We ran r²SCAN+rVV10 on monoclinic Fr2SrCdAt6(11-1) (P2_1/c, monoclinic) and found that its surface energy is 0.2 J/m². When tetragonal MoCo(101) (P4/mmm, tetragonal) is calculated with r²SCAN, the surface energy is 2.8 J/m². When hexagonal CsMgCl3(11-21) is calculated with r²SCAN, the surface energy is 0.2 J/m². When rhombohedral Zn2ScAlS5(11-20) (R3m, rhombohedral) is calculated with r²SCAN+rVV10, the surface energy is 0.7 J/m². We ran r²SCAN on the (110) surface of Ba3SrHf2Re2O12 (Pn-3m) (remark: may be polar) and found that its surface energy is 1.8 J/m². We ran r²SCAN on monoclinic NbO2(011) (P2_1/c, monoclinic) and found that its surface energy is 1.1 J/m². We ran r²SCAN on L10 FePd(201) and found that its surface energy is 1.9 J/m². We ran r²SCAN on tetragonal CuCo2Se2(101) (P-4m2, tetragonal) and found that its surface energy is 0.1 J/m². We ran r²SCAN on cubic LiMnNiGe(111) (F-43m, cubic) and found that its surface energy is 1.2 J/m². We ran r²SCAN on rhombohedral Ni8Be3AlSi4(2-1-13) (R3, rhombohedral) (spin-paired calculation) and found that its surface energy is 2.2 J/m². We ran r²SCAN on tetragonal Pd6BiSe2(001) (I4mm, tetragonal) and found that its surface energy is 0.3 J/m². When trigonal ZnGaAlAs2Se(01-14) (P3m1, trigonal) is calculated with r²SCAN, the surface energy is 0.7 J/m². We ran r²SCAN on hexagonal BaZnGe(20-23) (P6_3/mmc, hexagonal) and found that its surface energy is 0.8 J/m². We ran r²SCAN on half-Heusler MgNiSb(111) (spin-paired calculation) and found that its surface energy is 1.1 J/m². We ran r²SCAN on a (013)-oriented surface of wadsleyite (Mg2SiO4) (remark: may be polar) and found that its surface energy is 1.8 J/m². We ran GGA-PBEsol on cubic Mn2NbAl(111) (Fm-3m, cubic) and found that its surface energy is 2.8 J/m². When orthorhombic MgHfTa2N4(201) (Pmma, orthorhombic) is calculated with r²SCAN, the surface energy is 2.4 J/m². We ran r²SCAN+rVV10 on pyrite-type MnS2(110) (remark: may be polar) and found that its surface energy is 0.8 J/m². When monoclinic Cr2Se2IBr(001) (Pm, monoclinic) is calculated with r²SCAN+rVV10, the surface energy is 0.2 J/m². When trigonal La3Ni26(01-12) (P-3m1, trigonal) is calculated with r²SCAN, the surface energy is 2.0 J/m². We ran r²SCAN+rVV10 on cubic MgSn3Te4(110) (Pm-3m, cubic) and found that its surface energy is 0.4 J/m². We ran r²SCAN on tetragonal Ni4Pd3Cu(001) (P4/mmm, tetragonal) and found that its surface energy is 1.8 J/m². When hexagonal Nb2MnFe3(11-23) (P6_3/mmc, hexagonal) is calculated with r²SCAN, the surface energy is 2.7 J/m². When rhombohedral SrY3Cu4O8(21-31) (R-3m, rhombohedral) is calculated with r²SCAN, the surface energy is 0.8 J/m². We ran r²SCAN on tetragonal InGe2As(111) (I-42d, tetragonal) and found that its surface energy is 0.6 J/m². When monoclinic LiHg2Ni4AlO8(101) (P2/m, monoclinic) is calculated with r²SCAN+U (remark: may be polar), the surface energy is 0.9 J/m². We ran r²SCAN on triclinic Sr4Ca4Ti3Ge5O24(100) (P1, triclinic) and found that its surface energy is 1.2 J/m². We ran r²SCAN on the (221) surface of MnFe3 (Pm-3m) and found that its surface energy is 2.5 J/m². We ran r²SCAN on cubic Ti7WCo16Si8(100) (Fm-3m, cubic) and found that its surface energy is 2.8 J/m². We ran r²SCAN on the (010) surface of Ta24Os5Au3 (C222) and found that its surface energy is 3.0 J/m². When orthorhombic TmB12C2(010) (Imma, orthorhombic) is calculated with r²SCAN, the surface energy is 2.1 J/m². We ran r²SCAN on orthorhombic LiO2(110) (Cccm, orthorhombic) (remark: may be polar) and found that its surface energy is 0.4 J/m².